First-principles data

Task: estimate the PET-MAD-S 1.6 (machine-learned potential) result for neutral antisite gallium on the silver sublattice in AlGa₃Ag (P6₃mc) (supercell size: 40 atoms, reference: pure elements).
Answer: defect formation enthalpy ΔHf 0.31 eV

Task: estimate the hybrid DFT (HSE06) result for a (0 1 0)-oriented NiRhY₃ surface (P2₁/m) (d_slab = 3.9 Å) (remark: doubtful: it includes the strain energy of another functional's geometry).
Answer: surface energy per unit area 1.00 J/m^2